DFT results

According to HSE, Li1 Pt1 Rh1 Sc1 (#216) (constrained to the MgScRhPt lattice) has a bulk modulus B of 95 GPa.

At the r²SCAN level, HfTi2PdNi3As4 (Pm) shows a bulk modulus B of 147 GPa.